- triclinic PdCrF6 (P-1, triclinic): r²SCAN+U and HSE06 static k value 6
- rhombohedral TiTa(PO4)3 (R3c, rhombohedral): r²SCAN 1D u_rms(Ti) at 0 K 0.039 Å, 1D u_rms(Ta) at 0 K 0.028 Å, 1D u_rms(P) at 0 K 0.039 Å, 1D u_rms(O) at 0 K 0.063 Å
- ilmenite cadmium metastannate (R-3, rhombohedral): r²SCAN 298 K rms displacement ⟨u_c²⟩^(1/2) of cadmium atoms 0.086 Å, rms thermal displacement of Cd atoms normal to the c axis at 298 K 0.079 Å, 298 K rms displacement ⟨u_c²⟩^(1/2) of tin atoms 0.074 Å, rms thermal displacement of Sn atoms normal to the c axis at 298 K 0.061 Å, 298 K rms displacement ⟨u_c²⟩^(1/2) of oxygen atoms 0.088 Å, rms thermal displacement of O atoms normal to the c axis at 298 K 0.079 Å
- trigonal IrGe4 (P3121, trigonal), 600 K: r²SCAN (remark: metallic, and in good metals electrons carry most of the heat; the lattice part leaves out scattering by electrons, so may be too high) phonon thermal conductivity along the a axis 2.2 W m⁻¹ K⁻¹, LTC along the b-axis 2.2 W m⁻¹ K⁻¹, κ_L,c 2.5 W m⁻¹ K⁻¹
- monoclinic Ag2Ga2Te3S (C2, monoclinic), positive charge carriers (holes): r²SCAN+SOC (remark: The undoped crystal's own electrons and holes change the coefficient by 10 μV/K or more up to 10¹⁸ per cm³ at 900 K, and the second set's often at heavier doping and lower temperature too. Those values hang on the gap, and on giving electrons and holes the same relaxation time. r2SCAN usually makes a gap too narrow. HSE06 gives these bands a gap of 1.32 eV) thermopower at 900 K for a doping level of 1e+18 cm⁻³ 575 μV K⁻¹, thermopower at 900 K for a doping level of 1e+19 cm⁻³ 449 μV K⁻¹, thermopower at 900 K for a doping level of 1e+20 cm⁻³ 266 μV K⁻¹, thermopower at 900 K for a doping level of 1e+21 cm⁻³ 121 μV K⁻¹
- monoclinic P2Te2O9 (Cc, monoclinic): r²SCAN maximum thickness-shear-mode (TSM) coupling coefficient k² 2.7 %, maximum effective transverse piezoelectric coefficient e_31,f 0.50 C/m², maximum energy harvesting figure of merit 1.8 GPa
- SrCr2(P2O7)2 (P-1): r²SCAN+U E_above_hull 0.0 meV/atom, ρ_calc 3.58 g/cc
- Cu2SnSe2S (Cmc21), holes: r²SCAN+SOC (remark: The undoped crystal's own electrons and holes change the coefficient by 10 μV/K or more up to 10¹⁹ per cm³ at 300 K, up to 10²⁰ at 600 K and up to 10²⁰ at 900 K, and the second set's often at heavier doping and lower temperature too. Those values, of which some even have their sign reversed, hang on the gap, and on giving electrons and holes the same relaxation time. r2SCAN usually makes a gap too narrow. HSE06 gives these bands a gap of 0.43 eV) maximum S²σ/τ at 300 K for abs(S) ≥ 100 μV/K 11 ×10¹⁰ W/(m K² s)
- ZrSnO4 (I-4m2), at 300 K: r²SCAN lattice thermal conductivity 19 W m⁻¹ K⁻¹, κ_L (isotopically pure) 20 W m⁻¹ K⁻¹, κ_ph with boundary scattering for 100 nm grains 12 W m⁻¹ K⁻¹, lattice component of thermal diffusivity 8.7 mm²/s, volumetric heat capacity at constant volume 2.23 MJ/(m³ K), anharmonic phonon line width in % of frequency (heat-capacity-weighted average) 1.2
- SiP2Se6 (R3): r²SCAN+SOC (remark: The undoped crystal's own electrons and holes change the coefficient by 10 μV/K or more up to 10¹⁸ per cm³ at 900 K, and the second set's often at heavier doping and lower temperature too. Those values hang on the gap, and on giving electrons and holes the same relaxation time. r2SCAN usually makes a gap too narrow. HSE06 gives these bands a gap of 1.72 eV) intrinsic conductivity normalised by the relaxation time τ at 900 K 0.0040 ×10¹⁸ per Ω m s
- monoclinic Ni2Ge3O8 (C2/m, monoclinic), 600 K: r²SCAN+U median mean free path Λ of thermal energy carriers 41 nm, median heat-carrier speed 3.9 km/s, thermal-conductivity-weighted median phonon lifetime 8.8 ps
- tetragonal Ta4NiP (P4/mcc, tetragonal): r²SCAN plasma frequency 3.2 eV, v_F,rms 0.31 ×10⁶ m/s, ħω_ln 17 meV, ħω̄_2 21 meV, λ⟨ω²⟩ 220 meV², phonon energy at 50% of the integrated e-ph coupling strength λ 15 meV